Calculated properties

According to DFT-r2SCAN, YSc4Se5 (Immm) has a shear modulus of 43.1 GPa, a Young's modulus of 111 GPa, a Poisson ratio of 0.29, a density of 5.22 g/cm³, a hydrostatic bulk modulus of 86.8 GPa and a universal anisotropy index of 2.3. At the DFT-r2SCAN level, NaZn2(HPO4)(PO4) (P-1) shows a shear modulus of 21.6 GPa, a Young's modulus of 55.9 GPa, a Poisson ratio of 0.30, a density of 3.20 g/cm³, a hydrostatic bulk modulus of 44.3 GPa and a universal anisotropy index of 0.72. According to DFT-r2SCAN, TiIrGe (Pnma) has a shear modulus of 81.8 GPa, a Young's modulus of 217 GPa, a Poisson ratio of 0.32, a density of 11.4 g/cm³, a hydrostatic bulk modulus of 202 GPa and a universal anisotropy index of 0.13. At the DFT-r2SCAN level, YHfCu4 (P4/mmm) shows a shear modulus of 42.7 GPa, a Young's modulus of 114 GPa, a Poisson ratio of 0.33, a density of 8.97 g/cm³, a hydrostatic bulk modulus of 113 GPa and a universal anisotropy index of 1.3. According to DFT-r2SCAN, RhPd2In4 (I4/mmm) has a shear modulus of 37.7 GPa, a Young's modulus of 103 GPa, a Poisson ratio of 0.36, a density of 9.64 g/cm³, a hydrostatic bulk modulus of 121 GPa and a universal anisotropy index of 1.3. At the DFT-r2SCAN level, Ba2NiRh2 (Immm) shows a shear modulus of 19.9 GPa, a Young's modulus of 53.9 GPa, a Poisson ratio of 0.36, a density of 7.63 g/cm³, a hydrostatic bulk modulus of 59.9 GPa and a universal anisotropy index of 0.90. According to r2SCAN+rVV10, MnInSn2Se5 (Cmc21) has a shear modulus of 12.6 GPa, a Young's modulus of 32.1 GPa, a Poisson ratio of 0.28, a density of 5.60 g/cm³, a hydrostatic bulk modulus of 20.9 GPa and a universal anisotropy index of 0.86. At the DFT-r2SCAN level, Sc4In2CN (P-3m1) shows a shear modulus of 68.4 GPa, a Young's modulus of 167 GPa, a Poisson ratio of 0.22, a density of 5.07 g/cm³, a hydrostatic bulk modulus of 98.8 GPa and a universal anisotropy index of 0.11. According to DFT-r2SCAN, LaNi2AsN (Cmcm) has a shear modulus of 78.5 GPa, a Young's modulus of 200 GPa, a Poisson ratio of 0.27, a density of 7.87 g/cm³, a hydrostatic bulk modulus of 148 GPa and a universal anisotropy index of 0.10. According to DFT-r2SCAN, Mn5C2 (C2/c) has a shear modulus of 79.8 GPa, a Young's modulus of 201 GPa, a Poisson ratio of 0.26, a density of 6.85 g/cm³, a hydrostatic bulk modulus of 138 GPa and a universal anisotropy index of 2.1. Experiment gives it a density of 7.36 g/cm³ (X-ray). According to DFT-r2SCAN, La2MnNiGe4 (Amm2) has a shear modulus of 39.7 GPa, a Young's modulus of 103 GPa, a Poisson ratio of 0.30, a density of 6.96 g/cm³, a hydrostatic bulk modulus of 84.5 GPa and a universal anisotropy index of 0.41. At the DFT-r2SCAN level, Mg5Pd10Si16 (F-43m) shows a shear modulus of 65.7 GPa, a Young's modulus of 168 GPa, a Poisson ratio of 0.28, a density of 5.46 g/cm³, a hydrostatic bulk modulus of 125 GPa and a universal anisotropy index of 0.03. According to DFT-r2SCAN, NbPd5Zn4 (P4/mmm) has a shear modulus of 65.1 GPa, a Young's modulus of 173 GPa, a Poisson ratio of 0.33, a density of 10.3 g/cm³, a hydrostatic bulk modulus of 170 GPa and a universal anisotropy index of 1.0. According to DFT-r2SCAN, ZnHfN2 (I-42d) has a shear modulus of 52.7 GPa, a Young's modulus of 142 GPa, a Poisson ratio of 0.35, a density of 8.40 g/cm³, a hydrostatic bulk modulus of 153 GPa and a universal anisotropy index of 0.96. At the DFT-r2SCAN level, RuTaO4 (I41md) shows a shear modulus of 99.5 GPa, a Young's modulus of 264 GPa, a Poisson ratio of 0.33, a density of 8.54 g/cm³, a hydrostatic bulk modulus of 251 GPa and a universal anisotropy index of 2.4. According to DFT-r2SCAN, kyanite-type Al2GeO5 (P-1) has a shear modulus of 114 GPa, a Young's modulus of 281 GPa, a Poisson ratio of 0.23, a density of 4.43 g/cm³, a hydrostatic bulk modulus of 175 GPa and a universal anisotropy index of 0.45. At the r2SCAN+rVV10 level, C6O2F4 (P21/c) shows a shear modulus of 5.7 GPa, a Young's modulus of 15.0 GPa, a Poisson ratio of 0.33, a density of 2.17 g/cm³, a hydrostatic bulk modulus of 14.8 GPa and a universal anisotropy index of 2.0. According to DFT-r2SCAN, AgTaO2(SeO3) (Pbcm) has a shear modulus of 37.3 GPa, a Young's modulus of 97.7 GPa, a Poisson ratio of 0.31, a density of 6.49 g/cm³, a hydrostatic bulk modulus of 82.1 GPa and a universal anisotropy index of 1.4. According to DFT-r2SCAN, Mn2Pd6Sb (C2/m) has a shear modulus of 41.9 GPa, a Young's modulus of 115 GPa, a Poisson ratio of 0.37, a density of 10.3 g/cm³, a hydrostatic bulk modulus of 145 GPa and a universal anisotropy index of 1.5. At the DFT-r2SCAN level, Ba4Ir6O19 (I23) shows a shear modulus of 48.3 GPa, a Young's modulus of 128 GPa, a Poisson ratio of 0.32, a density of 7.94 g/cm³, a hydrostatic bulk modulus of 121 GPa and a universal anisotropy index of 0.44. At the DFT-r2SCAN level, Ti3Cu4Ga4 (Immm) shows a shear modulus of 77.9 GPa, a Young's modulus of 196 GPa, a Poisson ratio of 0.26, a density of 7.21 g/cm³, a hydrostatic bulk modulus of 132 GPa and a universal anisotropy index of 0.06. According to DFT-r2SCAN, Ba2IrO6 (Fm-3m) has a shear modulus of 23.5 GPa, a Young's modulus of 62.9 GPa, a Poisson ratio of 0.34, a density of 6.84 g/cm³, a hydrostatic bulk modulus of 63.9 GPa and a universal anisotropy index of 0.22. According to DFT-r2SCAN, LaScAgZn (F-43m) has a shear modulus of 19.7 GPa, a Young's modulus of 53.7 GPa, a Poisson ratio of 0.36, a density of 6.30 g/cm³, a hydrostatic bulk modulus of 64.5 GPa and a universal anisotropy index of 0.06. According to DFT-r2SCAN, MoMnAl2 (P4mm) has a shear modulus of 119 GPa, a Young's modulus of 287 GPa, a Poisson ratio of 0.20, a density of 6.26 g/cm³, a hydrostatic bulk modulus of 161 GPa and a universal anisotropy index of 0.97.